compound & symmetry & case & theory & remark & result \\
\hline
Pt$_2$Si & I4/mmm & suspended (112)-oriented film, 0.2 nm in thickness,, 1-atomic-layer slab, [1-10] transport direction, 300 K & PBEsol + non-self-consistent spin-orbit coupling on rescaled r²SCAN geometries & not checked against measurements & width-normalized ballistic conductance 3.73 G₀/nm; ballistic conductance normalised to cross-sectional area 1.42 ×10¹⁵ S/m²; ballistic G/A as a fraction of the bulk value 2.76; conductivity normalised by its bulk value at the same constant τ 2.13 \\
OsAl & Pm-3m & suspended (100)-oriented film, 0.45 nm in thickness,, 3 atomic planes, both outermost planes Al, [011] transport at 300 K & RPBE on rescaled r²SCAN geometries & not checked against measurements; the relaxation wasn't fully converged & ballistic electrical conductance per unit width with a rigid -0.2 eV shift of the Fermi level 3.36 G₀/nm; ballistic electrical conductance per unit width with a rigid -0.1 eV shift of the Fermi level 3.51 G₀/nm; ballistic electrical conductance per unit width with a rigid +0.1 eV shift of the Fermi level 3.01 G₀/nm; ballistic electrical conductance per unit width with a rigid +0.2 eV shift of the Fermi level 3.10 G₀/nm \\
PtAl & P213 & free-standing 1.22 nm thick (100) film, 10 atomic layers, both faces Al/Pt-terminated and cut 0.92 Å above the next Al/Pt layer, with 4.2 Cl atoms/nm² adsorbed in an ordered layer on the top face, 300 K, current along the more conductive in-plane <100> axis & PBEsol + non-self-consistent spin-orbit coupling on rescaled r²SCAN geometries & not checked against measurements & ballistic electrical conductance per unit width with a rigid -0.2 eV shift of the Fermi level 4.86 G₀/nm; ballistic electrical conductance per unit width with a rigid -0.1 eV shift of the Fermi level 3.47 G₀/nm; ballistic electrical conductance per unit width with a rigid +0.1 eV shift of the Fermi level 4.46 G₀/nm; ballistic electrical conductance per unit width with a rigid +0.2 eV shift of the Fermi level 4.45 G₀/nm \\
Pt$_2$Al$_3$ & P-3m1 & suspended (0001)-oriented film, 1.04 nm in thickness,, slab of 10 atomic planes cleaved to leave Al 0.97 Å above the underlying Pt plane on each face, conduction along [1-100] at 300 K & r2SCAN & not checked against measurements & ballistic electrical conductance per unit width with a rigid -0.2 eV shift of the Fermi level 6.76 G₀/nm; ballistic electrical conductance per unit width with a rigid -0.1 eV shift of the Fermi level 6.47 G₀/nm; ballistic electrical conductance per unit width with a rigid +0.1 eV shift of the Fermi level 5.49 G₀/nm; ballistic electrical conductance per unit width with a rigid +0.2 eV shift of the Fermi level 5.20 G₀/nm \\
NbAs & I4$_1$md & suspended (001)-oriented film, 2.95 nm in thickness,, 20 atomic layers thick, inequivalent surfaces, Nb-terminated top covered by an ordered hydrogen overlayer at 8.3 atoms nm⁻², T = 300 K, current ∥ the more conductive in-plane ⟨100⟩ axis & PBEsol + non-self-consistent spin-orbit coupling on rescaled r²SCAN geometries & not checked against measurements; functionals differ widely on its moments & width-normalized ballistic conductance 9.22 G₀/nm; ballistic conductance normalised to cross-sectional area 0.245 ×10¹⁵ S/m²; ballistic G/A as a fraction of the bulk value 5.27; conductivity normalised by its bulk value at the same constant τ 4.44 \\
Mo$_3$Al & Pm-3n & suspended (110)-oriented film, 0.61 nm in thickness,, slab of 7 atomic planes cleaved to leave Mo 0.87 Å above the underlying Al plane on each face, conduction along [001] at 300 K & PBEsol on rescaled r²SCAN geometries & not checked against measurements; functionals differ widely on its moments & width-normalized ballistic conductance 8.60 G₀/nm; ballistic conductance normalised to cross-sectional area 1.10 ×10¹⁵ S/m²; ballistic G/A as a fraction of the bulk value 1.97; conductivity normalised by its bulk value at the same constant τ 1.40 \\
WC & P-6m2 & suspended (11-20)-oriented film, 3.06 nm in thickness,, 21-monolayer film, J ∥ [1-100], 300 K & PBEsol on rescaled r²SCAN geometries & not checked against measurements; functionals differ widely on its moments & width-normalized ballistic conductance 10.8 G₀/nm; ballistic conductance normalised to cross-sectional area 0.274 ×10¹⁵ S/m²; ballistic G/A as a fraction of the bulk value 0.903; conductivity normalised by its bulk value at the same constant τ 0.716 \\
TaN & P-6m2 & suspended (11-20)-oriented film, 2.94 nm in thickness,, 20-monolayer film, J ∥ [0001], 300 K & RPBE on rescaled r²SCAN geometries & not checked against measurements & width-normalized ballistic conductance 6.15 G₀/nm; ballistic conductance normalised to cross-sectional area 0.161 ×10¹⁵ S/m²; ballistic G/A as a fraction of the bulk value 5.74; conductivity normalised by its bulk value at the same constant τ 5.60; percentage of ballistic conductance carried by majority-spin electrons 56 % \\
Ni$_2$Si & Pnma & suspended (010)-oriented film, 0.37 nm in thickness,, 2-monolayer film, J ∥ [100], 300 K & RPBE on rescaled r²SCAN geometries & not checked against measurements & width-normalized ballistic conductance 7.03 G₀/nm; ballistic conductance normalised to cross-sectional area 1.44 ×10¹⁵ S/m²; ballistic G/A as a fraction of the bulk value 2.19; conductivity normalised by its bulk value at the same constant τ 1.84 \\
Au & Fm-3m & free-standing 0.71 nm thick (111) film, 3 atomic layers, with 6.8 F atoms/nm² adsorbed in an ordered layer on the top face, 300 K, current along [10-1] & PBEsol + non-self-consistent spin-orbit coupling on rescaled r²SCAN geometries & not checked against measurements & ballistic electrical conductance per unit width with a rigid -0.2 eV shift of the Fermi level 5.29 G₀/nm; ballistic electrical conductance per unit width with a rigid -0.1 eV shift of the Fermi level 5.46 G₀/nm; ballistic electrical conductance per unit width with a rigid +0.1 eV shift of the Fermi level 5.70 G₀/nm; ballistic electrical conductance per unit width with a rigid +0.2 eV shift of the Fermi level 5.79 G₀/nm \\
Ru2Al3 & I4/mmm & free-standing 1.31 nm thick (110) film, 6 atomic layers, 300 K, current along [1-10] & PBEsol + non-self-consistent spin-orbit coupling on rescaled r²SCAN geometries & not checked against measurements & ballistic electrical conductance per unit width with a rigid -0.2 eV shift of the Fermi level 8.94 G₀/nm; ballistic electrical conductance per unit width with a rigid -0.1 eV shift of the Fermi level 7.65 G₀/nm; ballistic electrical conductance per unit width with a rigid +0.1 eV shift of the Fermi level 6.41 G₀/nm; ballistic electrical conductance per unit width with a rigid +0.2 eV shift of the Fermi level 5.04 G₀/nm \\
MoP & P-6m2 & suspended (11-20)-oriented film, 1.13 nm in thickness,, 7-atomic-layer slab, ordered Cl adsorption on the top side at a coverage of 5.6 × 10¹⁴ atoms/cm², conduction along [0001] at 300 K & PBEsol on rescaled r²SCAN geometries & not checked against measurements; functionals differ widely on its moments; the adsorbed atoms are so close that they probably repel and overlap & ballistic electrical conductance per unit width with a rigid -0.2 eV shift of the Fermi level 6.23 G₀/nm; ballistic electrical conductance per unit width with a rigid -0.1 eV shift of the Fermi level 6.08 G₀/nm; ballistic electrical conductance per unit width with a rigid +0.1 eV shift of the Fermi level 6.84 G₀/nm; ballistic electrical conductance per unit width with a rigid +0.2 eV shift of the Fermi level 6.69 G₀/nm \\
OsSi & Pm-3m & suspended (100)-oriented film, 1.03 nm in thickness,, 7 atomic planes, both outermost planes Si, [010] transport at 300 K & PBEsol + non-self-consistent spin-orbit coupling on rescaled r²SCAN geometries & not checked against measurements; functionals differ widely on its moments & ballistic electrical conductance per unit width with a rigid -0.2 eV shift of the Fermi level 10.1 G₀/nm; ballistic electrical conductance per unit width with a rigid -0.1 eV shift of the Fermi level 10.4 G₀/nm; ballistic electrical conductance per unit width with a rigid +0.1 eV shift of the Fermi level 11.6 G₀/nm; ballistic electrical conductance per unit width with a rigid +0.2 eV shift of the Fermi level 10.6 G₀/nm \\
Al3Ti & I4/mmm & free-standing 2.97 nm thick (112) film, D022 structure, 13 atomic layers, 300 K, current along [1-10] & r2SCAN & not checked against measurements; magnetic here, unlike the bulk, perhaps spuriously; functionals differ widely on its moments & width-normalized ballistic conductance 11.7 G₀/nm; ballistic conductance normalised to cross-sectional area 0.306 ×10¹⁵ S/m²; ballistic G/A as a fraction of the bulk value 0.619; conductivity normalised by its bulk value at the same constant τ 0.391; percentage of ballistic conductance carried by majority-spin electrons 50 % \\
Ti & P6$_3$/mmc & suspended (0001)-oriented film, 3.94 nm in thickness,, 17-monolayer film, J ∥ [1-100], 300 K & r2SCAN & not checked against measurements; magnetic here, unlike the bulk, perhaps spuriously; functionals differ widely on its moments & ballistic electrical conductance per unit width with a rigid -0.2 eV shift of the Fermi level 26.1 G₀/nm; ballistic electrical conductance per unit width with a rigid -0.1 eV shift of the Fermi level 26.9 G₀/nm; ballistic electrical conductance per unit width with a rigid +0.1 eV shift of the Fermi level 33.6 G₀/nm; ballistic electrical conductance per unit width with a rigid +0.2 eV shift of the Fermi level 43.4 G₀/nm \\
Pd$_2$Al$_3$ & P-3m1 & suspended (11-20)-oriented film, 0.21 nm in thickness,, 1-atomic-layer slab, [0001] transport direction, 300 K & RPBE on rescaled r²SCAN geometries & not checked against measurements & ballistic electrical conductance per unit width with a rigid -0.2 eV shift of the Fermi level 3.12 G₀/nm; ballistic electrical conductance per unit width with a rigid -0.1 eV shift of the Fermi level 3.38 G₀/nm; ballistic electrical conductance per unit width with a rigid +0.1 eV shift of the Fermi level 3.79 G₀/nm; ballistic electrical conductance per unit width with a rigid +0.2 eV shift of the Fermi level 3.46 G₀/nm \\